First-principles data

W3Mo [Fm-3m] was studied in r2SCAN, where its electrical resistivity at 300 K equals 5.9 μΩ cm.